Computed values

Formula, Space group, System, Theory, Remark, Result, measured
molybdenum ditelluride, -, freestanding sheet, PBEsol, -, calculated bandgap energy 1.18 eV, -
Br3 Cs2 F3 Pt1, No. 42, -, r2SCAN, doubtful, unit cell dimension a 9.457 Å, -
As1 Ga3 P2, No. 156, -, PBE+D3, -, electron band mass 0.07 mₑ, -
Na2Hf3Cl8, R3m, +4.5% biaxial strain in the (11-20) plane, r2SCAN, -, perpendicular strain ε⊥ along the (11-20) normal -2.198 %, -
Bi2Te2S, -, "sheet, +2.4% uniaxial strain along a shortest lattice vector", HSE06, -, E_vac − E_CBM 4.62 eV, -
O2 Pb1 Zn1, No. 99, -, LDA, -, atomic volume 15.6 Å3/atom, -
Al1 As7 In6, No. 160, -, PET-MAD-S 1.6+D3(BJ) (machine-learned potential), -, atomic volume 27.2 Å3/atom, -
aluminum arsenide, No. 186, with the lattice vectors of AlP, GW (G₀W₀@LDA), -, calculated lowest direct band-gap energy E_dir 2.700 eV, "unstrained AlAs (zinc blende, F-43m): smallest direct gap = 3.03 eV (300 K)"